GGA-PBEsol gives a (110)-oriented surface of Au3Cu2Ge in P4/mmm (8.8 Å film) a work function Φ of 5.0 eV.